DFT results

| Crystal | Case | Theory | Remark | Result |
|---|---|---|---|---|
| a-Si3N4 with 4.3 NH2/nm² and 4.3 NH/nm² | reaction N-H* + MoOF4 → N-MoOF3* + HF at a full inhibitor layer of acetylacetone (enol) (bound by Hacac + NH2* → C5H7O2* + NH3; 3.4 per nm²), 1.16 nm² supercell, gas pressure 10 Pa | transition-state theory on r2SCAN+rVV10 | not checked against measurements; from a constrained structure, not a true saddle; its edge-sharing tetrahedra may be unusually reactive; one patch of a glass that a learned potential made; the slab has a lower form; with estimated vibrations | activation energy of the reaction from the adsorbed state, from the local Arrhenius slope at 400 °C 1.81 eV; base-10 logarithm of the Arrhenius A factor for reaction from the adsorbed precursor state in s⁻¹ at 400 °C 13.2; base-10 logarithm of the unimolecular rate constant from the adsorbed state in s⁻¹ at 400 °C -0.3; decadic logarithm of the reverse reaction rate constant, k in s⁻¹, at 400 °C 11.6; lg of the reactive collision probability at the surface at 400 °C -7.2 |
| clean (010) face of orthorhombic NiSi (Pnma, shortest axis b) | Cl atom (bonded to Si, and to Ni of the surface) of intact adsorbed Si2Cl6, at a coverage of 0.89/nm² | RPBE ΔSCF on r2SCAN+rVV10 geometries | not checked against measurements; the thin slab distorts; the surface is metastable, as it has a lower form; at best metastable, as a reacted form is lower | Cl 2p3/2 XPS chemical shift referenced to Cl bonded to Si in the free Si2Cl6 molecule after addition of the adsorbate-free surface's work function -1.42 eV |
| free pair of neutral chlorine and potassium atoms | lowest potential curve found, separated-atom asymptote set to zero | scalar-relativistic Hartree-Fock | not checked against measurements | interaction energy at a separation of 0.15 Å 11272.1 eV; interaction energy at a separation of 0.2 Å 6475.0 eV; interaction energy at a separation of 0.25 Å 4132.2 eV; interaction energy at a separation of 0.3 Å 2853.4 eV; interaction energy at a separation of 0.35 Å 1968.5 eV; interaction energy at a separation of 0.4 Å 1397.4 eV |
| H-terminated Si(100)-(2×1), one H per dimer atom | etch step (*O)(*Si)(*SiH)SiF + HF(g) → (*O)(*Si)SiF2 + *SiH2 (HF breaking the Si-Si dimer bond; O inserted in one of its back bonds), surface area of 1.18 nm² per cell | ωB97M-V//r2SCAN+rVV10 | r2SCAN+rVV10 missed its lab check on barriers | E(TS) − E(adsorbed state) 1.67 eV; apparent activation barrier relative to the separated reactants 1.31 eV; reverse reaction barrier 3.30 eV |